Simulation summary

transition-state theory on HSE06-D3(BJ)//r2SCAN+rVV10 run on a-SiO2 slab with 4.1 surface OH per nm², reaction [C5H13O2Si]* + Mo(PhEt)2 → [C5H13O2Si]Mo(PhEt)* + PhEt (Mo(PhEt)2 = bis(ethylbenzene)molybdenum) at a full inhibitor layer of trimethoxy(propyl)silane (bound by Si(nPr)(OMe)3 + H* → SiC5H13O2* + CH4O; 2.8 per nm²), A = 1.45 nm², P = 10 Pa (remark: not checked against measurements; from a constrained structure, not a true saddle; one patch of a glass that a learned potential made; the slab has a lower form; with estimated vibrations) finished: Arrhenius activation energy Ea with the adsorbed state as initial state, T = 250 °C = 3.21 eV, base-10 logarithm of the unimolecular rate constant from the adsorbed state in s⁻¹ at 250 °C = -18.2, decadic logarithm of the reaction probability per incident molecule at 250 °C = -30.7
transition-state theory on optB88-vdW//r2SCAN+rVV10 run on β-Si3N4(0001) with 6.0 OH and 6.0 NH per nm², reaction OH* + aniline → NHPh* + H2O, 1.50 nm² cell, gas at 10 Pa (remark: r2SCAN+rVV10 missed its lab check on sticking probabilities; the slab has a lower form) finished: Arrhenius activation energy Ea with the adsorbed state as initial state, T = 250 °C = 2.46 eV, base-10 logarithm of the unimolecular rate constant from the adsorbed state in s⁻¹ at 250 °C = -12.0, log10 kr (reverse reaction, kr in s⁻¹) at 250 °C = -2.1, decadic logarithm of the reaction probability per incident molecule at 250 °C = -21.9
transition-state theory on rev-vdW-DF2//r2SCAN+rVV10 run on clean (110) surface of tungsten, reaction Ru(tmm)(CO)3 → Ru(tmm)(CO)2* + CO* (Ru(tmm)(CO)3 = tricarbonyl(trimethylenemethane)ruthenium) at a full inhibitor layer of butanethiol (bound by BuSH → C4H9* + S* + ½ H2; 2.7 per nm²), A = 1.48 nm², P = 10 Pa (remark: not checked against measurements; the inhibitors move aside, over an unknown barrier; with estimated vibrations) finished: Arrhenius activation energy Ea with the adsorbed state as initial state, T = 250 °C = 0.52 eV, base-10 logarithm of the unimolecular rate constant from the adsorbed state in s⁻¹ at 250 °C = 5.4, log10 kr (reverse reaction, kr in s⁻¹) at 250 °C = 3.6, log₁₀ of the forward reaction rate per surface site (s⁻¹) at 250 °C, back reaction ignored = -4.2
transition-state theory on optB88-vdW//r2SCAN+rVV10 run on clean (0001) surface of ruthenium, reaction Ru(dmpd)2 → C14H21Ru* + H* (by C-H scission; Ru(dmpd)2 = bis(2,4-dimethylpentadienyl)ruthenium) at a full inhibitor layer of acetic acid (bound by AcOH → C2H3O2* + ½ H2; 7.6 per nm²), A = 1.57 nm², P = 10 Pa (remark: not checked against measurements; from a constrained structure, not a true saddle; the inhibitors move aside, over an unknown barrier; with estimated vibrations) finished: Arrhenius activation energy Ea with the adsorbed state as initial state, T = 250 °C = 4.36 eV, base-10 logarithm of the unimolecular rate constant from the adsorbed state in s⁻¹ at 250 °C = -29.7, decadic logarithm of the reaction probability per incident molecule at 250 °C = -43.3
transition-state theory on ωB97M-V//r2SCAN+rVV10 run on a-HfO2 slab with 6.7 surface OH per nm², reaction O-H* + Hf(NMe2)4 → O-Hf(NMe2)3* + HNMe2 (Hf(NMe2)4 = tetrakis(dimethylamido)hafnium) at a full inhibitor layer of chlorotrimethylsilane (bound by SiMe3Cl + H* → SiC3H9* + HCl; 2.5 per nm²), A = 1.19 nm², P = 10 Pa (remark: not checked against measurements; a surface atom is drawn up, over an unknown barrier; from a constrained structure, not a true saddle; one patch of a glass that a learned potential made; the true top may be higher; with estimated vibrations) finished: Arrhenius activation energy Ea with the adsorbed state as initial state, T = 250 °C = 1.70 eV, base-10 logarithm of the unimolecular rate constant from the adsorbed state in s⁻¹ at 250 °C = -6.5, log10 kr (reverse reaction, kr in s⁻¹) at 250 °C = 3.0, decadic logarithm of the reaction probability per incident molecule at 250 °C = -16.4